First-principles data

Formula	Space group	Case	Method	Remark	Result
La3Cu2BiO8	P4mm	Cr substituting for Cu (site 1 of 2), 1 in 4	r2SCAN+rVV10	-	spin polarisation near the Fermi level 11.30 %; net spin moment of the cell 4.272 μB; largest spin moment on one atom 2.642 μB
In3P2As	Cc	(010) surface plane, film thickness 12.6 Å	LDA	-	calculated smallest direct gap 0.765 eV
Y2AgCu4Ga3	C222	tin substituting for gallium (Sn(Ga)) (4-fold site), substitution level 1/9	r²SCAN	-	density of states within about 0.4 eV of the Fermi level 0.494 states/eV per atom
Ba3Se2Po	P-3m1	-	GGA-PBEsol	-	volume 37.9 Å³/atom
Sr2IrPtSi2	P-4m2	-	optPBE-vdW	doubtful: it includes the strain energy of another functional's geometry	energy of mixing from SrIrSi and SrPtSi in the P4/nmm structure -0.457 meV/atom
CaPb4S5	I4/m	neutral lead interstitial (Pb(i)), pure-element reservoirs, 30-atom supercell	N12	doubtful: it includes the strain energy of another functional's geometry	formation energy 2.76 eV
In4PAsSb2	P-4m2	neutral arsenic on the phosphorus site (As(P)), calculated in a cell of 32 atoms	MS0	-	calculated gap between filled and empty levels 0.000 eV
Sn4S3Se4Te	R3m	-	PBEsol+D3(BJ)	-	calculated gap between filled and empty levels 0.029 eV
Ca2Pt3AuGe4	C222	arsenic substituting for germanium (As(Ge)) (site 1 of 3), substitution level 1/12	r²SCAN	-	density of states within about 0.4 eV of the Fermi level 0.402 states/eV per atom
Hf2AgCu	P4mm	-	GGA-PBEsol	-	density of states within about 0.2 eV of the Fermi level 0.527 states/eV per atom; mean Fermi velocity 4.823 10⁵ m/s; shear modulus (Hill average) 59.09 GPa; Young's modulus (Hill average) 154.7 GPa; elastic constant C11 186.9 GPa; elastic constant C12 102.6 GPa
NbFe3Ga2	P-3m1	-	GGA-PBEsol	-	lowest optical phonon at the zone centre (negative if imaginary) 95.84 cm⁻¹
HfNbSn	I4/mmm	-	PET-OMat-S (machine-learned potential)	without LO-TO splitting	highest zone-center phonon frequency 231 cm-1
RbTlS	P3m1	nitrogen substituting for sulfur (N(S)), substitution level 1/9	HSE06	-	substitution energy 4.62 eV
Al2Ga2NPAs2	C2	-	r²SCAN	-	formation energy -0.57 eV/atom
NiAl3	Pmmm	Co substituting for Ni, 1 in 8	BEEF-vdW	doubtful: it includes the strain energy of another functional's geometry	substitution energy 0.13 eV
Hf4S7Se	Cm	nanosheet, 2-layer	r2SCAN+rVV10	-	ionization energy 6.48 eV
VFeNiZn3	I4/mmm	-	SevenNet-l3i5 (machine-learned potential)	-	formation energy -0.05 eV/atom
CoNi2	I41/amd	-	GGA-PBEsol	-	volume 10.4 Å³/atom
CoNiCuAl2	P3m1	-	GGA-PBEsol	-	density of states within about 0.2 eV of the Fermi level 0.568 states/eV per atom; shear modulus (Hill average) 60.52 GPa; Young's modulus (Hill average) 160.0 GPa; elastic constant C11 241.5 GPa; elastic constant C12 123.6 GPa; elastic constant C13 76.45 GPa
half-Heusler ZrNiGe	F-43m	(110) surface, 6.2 Å film	vdW-DF	doubtful: it includes the strain energy of another functional's geometry	surface energy 2.07 J/m2
Ga7P2As5	I-4m2	neutral gallium on the phosphorus site (Ga(P)), pure-element reservoirs, 28-atom supercell	GGA-PBEsol	-	formation energy 2.22 eV
Li2Ba2BiSb	Imma	-	LAK	-	hole mass (harmonic mean over directions) 0.187 m_e
Mg4Pt2GaGe	P-6m2	(11-20) surface plane, film thickness 10.9 Å	HSE06	doubtful: it includes the strain energy of another functional's geometry	surface energy 1.19 J/m2
In2NAs	Pmc21	neutral indium vacancy (V(In)) (site 1 of 2), calculated in a cell of 32 atoms	WC	-	density of states within about 0.4 eV of the Fermi level 0.303 states/eV per atom
SnPtGe	F-43m	neutral germanium on the tin site (Ge(Sn)), calculated in a cell of 24 atoms	WC	-	density of states within about 0.4 eV of the Fermi level 0.415 states/eV per atom
CaBi2O4	Fdd2	-	GGA-PBEsol	-	bulk modulus 92 GPa
Ga3AlP3As	Pmm2	-	r2SCAN+SOC	doubtful: it includes the strain energy of another functional's geometry	formation energy -0.55 eV/atom
Sc4Pd2Ag	R-3m	(0001) surface plane, film thickness 22.2 Å	HSE06	-	calculated band gap 0.00 eV
Mg2MnI6	P-31m	nanosheet, layer count 1	PET-OMat-S (machine-learned potential)	doubtful: it includes the strain energy of another functional's geometry	formation energy -1.00 eV/atom
SrLa3Pd4As4	C2/m	-	r²SCAN	-	formation energy -1.34 eV/atom
Al5As2Sb3	Cm	(010) surface, 8.4 Å film	HSE12s	-	calculated smallest direct gap 1.682 eV
ScI3	R-3	sheet, 1 layer	MACE-MPA-0+D3(BJ) (machine-learned potential)	-	cleavage energy 0.24 J/m2